Density: theory against experiment

Ba2HgS3 (Pnma): calculated: r2SCAN+rVV10 5.67 g/cm³; HSE06 5.537 g/cm³; r2SCAN 5.55 g/cm³ | experiment: 5.59 g/cm³ (measured density); 5.65 g/cm³ (orthorhombic, X-ray density)
stannite Cu2CdSiTe4 (I-42m): calculated: PBEsol 5.901 g/cm³; r2SCAN 5.77 g/cm³; HSE06 5.713 g/cm³ | experiment: 5.8811 g/cm³ (tetragonal, calculated from X-ray cell); 5.86 g/cm³ (stannite, 300 K, X-ray)
dry ice (CO2): calculated: PBEsol 1.5 g/cm³; r2SCAN+rVV10 1.81 g/cm³; r2SCAN 1.68 g/cm³ | experiment: 1.56 g/cm³ (solid, solid)
NaLi2BO3 (P21/c): calculated: r2SCAN 2.36 g/cm³ | experiment: 2.28 g/cm³ (single crystal, directly measured density)
ferberite (FeWO4) (P2/c): calculated: PBE 7.48 g/cm³; PBEsol 7.776 g/cm³; r2SCAN 7.646 g/cm³ | experiment: 7.5 g/cm³ (ferberite, natural mineral); 7.518 g/cm³ (ferberite, single crystal, X-ray density); 7.52 g/cm³ (ferberite (wolframite type), 298 K, X-ray density, X-ray diffraction)
Tl4PbTe3 (I4/mcm): calculated: r2SCAN 8.747 g/cm³; r2SCANh 8.75 g/cm³; PBE 8.58 g/cm³ | experiment: 9.161 g/cm³ (tetragonal, calculated from measured lattice parameters, X-ray); 9.07 g/cm³ (tetragonal, experimental density)
CuWO4 (P-1): calculated: r2SCAN+U 7.09 g/cm³; PBE 7.26 g/cm³; r2SCAN 7.09 g/cm³ | experiment: 7.5 g/cm³ (298 K); 7.79 g/cm³ (distorted wolframite, single crystal, X-ray density, X-ray diffraction)
UAsSe (P4/nmm): calculated: PBEsol 10.38 g/cm³; PBE 9.74 g/cm³; r2SCAN 9.37 g/cm³ | experiment: 9.831 g/cm³ (PbFCl type, X-ray diffraction)
H-LaBO3 (P21/m): calculated: PBE 5.009 g/cm³; HSE06 5.11 g/cm³; PBEsol 5.223 g/cm³ | experiment: 5.06 g/cm³ (high-temperature monoclinic, directly measured density); 5.12 g/cm³ (high-temperature monoclinic, X-ray density)
Ca2Fe2Si5O14(OH) (P-1): calculated: r2SCAN+U 3.38 g/cm³ | experiment: 3.36 g/cm³ (babingtonite); 3.4 g/cm³ (babingtonite, from specific gravity)
BaBr2·H2O (Pnma): calculated: r2SCAN 4.1 g/cm³ | experiment: 4.18 g/cm³
RhAs2 (P21/c): calculated: HSE06 8.17 g/cm³; r2SCAN 8.01 g/cm³; PBE 7.85 g/cm³ | experiment: 8.15 g/cm³ (CoSb2 type, X-ray density, X-ray diffraction); 8.09 g/cm³ (CoSb2 type, pycnometry); 8.127 g/cm³ (arsenopyrite, 298 K)